Q: What does DFT-HSE06 give for trigonal YSnSbO$_6$ (P321, trigonal)?
A: The calculated band gap is 4.4 eV.

Q: What does DFT-HSE06 give for rhombohedral TlSbS$_2$ (R-3m, rhombohedral)?
A: The calculated band gap is 0.4 eV.
Measurements on TlSbS2 (P-1) find a band gap of 1.42 eV (thermal gap, conductivity vs temperature).

Q: What does HSE06+D3 give for CsICl2 (R-3m)?
A: The calculated band gap is 3.4 eV.

Q: What does r²SCAN+rVV10 give for CsCuO (Cmcm)?
A: The calculated band gap is 1.2 eV.